With r2SCAN+rVV10//rev-vdW-DF2, we obtain for the reaction Ru(PhEt)(chd)(g) + 8 O2(g) → Ru(s) + C6H6(g) + 8 CO2(g) + 6 H2(g) (PhEt: ethylbenzene, chd: 1,3-cyclohexadiene) (remark: this method missed its lab check, putting depositions too far uphill) an electronic reaction energy ΔEr of -30.55 eV, a reaction free energy at 200 °C with each gas at 1 bar of -34.89 eV, a reaction free energy at 300 °C with each gas at 1 bar of -35.60 eV and a reaction free energy at 400 °C with each gas at 1 bar of -36.33 eV.